Simulation summary

compound, symmetry, case, functional, net spin moment [μB per atom], experiment
Au2Mn, "I4/mmm, #139", -, LDA, 1.3, "saturation moment per atom 1.16 μB (tetragonal, in a saturating field, field-induced ferromagnetic state, extrapolated to infinite field and 0 K, magnetization)"
BaFe2As4O14, C2/c, on the lattice of BaFe2P4O14, PBEsol, 0.5, -
Au5Mn, "Pmmn, #59", -, BEEF-vdW, 0.7, -
FeIS2, "C2/m, #12", (001)-plane biaxial strain: +1.5%, r2SCAN, 0.0, -
Ni4Si4VZr2, "Imm2, #44", -, WC, 0.1, -
CsRbMgCrH6, P3m1, spins alternating (10-10) planes, r2SCAN+rVV10, 0.0, -
Br5Rb2V, "I4mm, #107", -, rSCAN, 0.2, -
PuPt5, R3m, -, rVV10, 0.0, -